Ba5F2O11Sc2Sn2 (I4/mmm) / HSE / calculated least direct gap: 3.59 eV
OSW (R3m) / HSE / calculated least direct gap: 2.68 eV
L12-ordered AgCu3 / r2SCAN+rVV10 / net magnetic moment: 0.00 μB per atom
Ag16Al15S8SbSe24 (P1) / r2SCANh / volume: 23.9 Å³ per atom
AlLiMg2S4 (Pmn21) / r2SCAN, without spin-orbit coupling, over all directions / mean electron effective mass: 0.32 electron masses
LiCuZn4Al2O8 (Pm) / r²SCAN / density: 4.77 g/cm³ / energy above competing phases: 67 meV/atom / cohesive energy: 4.65 eV/atom
NiO4V2 (Imma) / r²SCAN / formation energy: -2.20 eV per atom
NbTe4W (Pmn21) / r2SCAN+rVV10 / density: 8.34 g/cm³ / energy above competing phases: 17 meV/atom / cohesive energy: 4.51 eV/atom / states at Fermi level: 0.37 per eV per atom
Cu3Ir8Li4Sb4Sc3Sn6Zr7 (Cm), (001) slab / r²SCAN (remark: may be polar) / surface energy: 1.65 J/m²
InSr5 (Cmcm), (010) slab / RPBE / adsorption energy of N by RPBE: -0.62 eV
Cu7Ni14RbTe2Zn5 (P4mm) / r²SCAN / bulk modulus: 103 GPa
Ge6Pa4Tc7 (Im-3m) / GGA-PBEsol / formation energy: -0.60 eV per atom
Cu3RbSe2 (P-3m1) / HSE / calculated band gap: 2.39 eV
As3B4S4 (P-3) / G0W0 with spin-orbit coupling / calculated band gap: 2.35 eV
HoNi4Au (F-43m) / r²SCAN / bulk modulus: 165 GPa
Pb2As2O7 (lead pyroarsenate) (Imma) / r²SCAN / shear modulus: 87 GPa / Young's modulus: 221 GPa
Co4Si (P-1) / r²SCAN / volume: 10.6 Å³ per atom
CsAlSnO4 (P21) / HSE / calculated least direct gap: 4.23 eV / calculated band gap with spin-orbit coupling: 4.23 eV
Hf2LiN3 (Immm) / HSE / calculated band gap: 1.61 eV
FInSb2Sr2 (P42/mcm) / r2SCAN+rVV10 / formation energy: -1.62 eV per atom
Sr6As7N (P1) / r2SCAN+rVV10 / volume: 27.6 Å³ per atom
SbTe3Tl3 (P213) / HSE / calculated least direct gap: 1.22 eV
Y2Se3 (yttrium(III) selenide) (R-3m) / r2SCAN+rVV10 / density: 4.86 g/cm³ / energy above competing phases: 81 meV/atom / cohesive energy: 5.47 eV/atom [experimental value: Y2Se3 (Fddd): density 5.13 g/cm³]
Ni8Si (I4/mmm), (301) surface / r²SCAN / surface energy: 2.08 J/m²